formula; symmetry; functional; Hill shear modulus [GPa]; Young's modulus E in the Hill approximation [GPa]; νH; longitudinal wave speed cL in a polycrystal [km s⁻¹]; vt (polycrystal) [km s⁻¹]; Debye temperature from elastic constants [K]
monoclinic Ni4PdFe; C2/m, monoclinic; MACE-MPA-0 (machine-learned potential); 85.32; 222.8; 0.306; 5.752; 3.043; 443.2